Simulation summary

HSE predicts that the cubic NbGe(0 0 1) surface (space group P2₁3) (d_slab = 15.3 Å) has a workfunction of 4.11 eV.